DFT results

compound, system, theory, remark, result
an O vacancy with added N near the interface of amorphous SiO2 on amorphous InGaZnO4, 0.8 Å into the amorphous InGaZnO4 from interface 1, HISS, one site in one model; a lower structure may be missing; includes a wider rearrangement of the stack; an unsure charge correction; not checked against measurements, "binding energy with respect to atomic N (positive = exothermic binding) at E_F = E_V of amorphous InGaZnO4 10.87 eV; energy released on binding a free N atom, with the Fermi level at mid-gap of amorphous InGaZnO4 5.54 eV"
an O vacancy with added N near the interface of amorphous Hf0.5Zr0.5O2 on amorphous SiO2, 1.2 Å into the amorphous Hf0.5Zr0.5O2 from interface 1, HISS, one site in one model; not checked against measurements, "dissociation energy for release of a free N atom, defect charge q = 0 in both initial and final states 6.00 eV; E_b(N) at E_F = E_C of a-Hf0.5Zr0.5O2 (vs. free N atom, E_b > 0 means bound) 9.44 eV"
(V_As + N) near the interface of cation-terminated In0.5Ga0.5As(001) with overlying Al2O3, "2.0 Å into the In0.5Ga0.5As from interface 1, the upper cation-terminated (001) face of In0.5Ga0.5As against Al2O3", hybrid DFT (HSE06), one site in one model; includes a wider rearrangement of the stack; not checked against measurements, "dissociation energy for release of a free N atom, defect charge q = 0 in both initial and final states 5.37 eV; E_b vs. free N atom (E_F = E_V of In0.5Ga0.5As, positive when bound) 4.66 eV; binding energy with respect to free atomic nitrogen for a mid-gap Fermi level in In0.5Ga0.5As (positive means favourable) 4.92 eV; binding energy with respect to free atomic nitrogen for a Fermi level at the In0.5Ga0.5As conduction-band edge (positive means favourable) 5.18 eV"